intermetallic Hf2PdAu (Fm-3m)
functional: HSE12s
DOS within ~0.2 eV of E_F: 0.888 states/eV per atom
average Fermi velocity: 4.863 10⁵ m/s
G_VRH: 23.00 GPa
polycrystalline Young's modulus (Hill): 65.74 GPa
elastic stiffness coefficient c11: 167.7 GPa
elastic stiffness coefficient c12: 148.6 GPa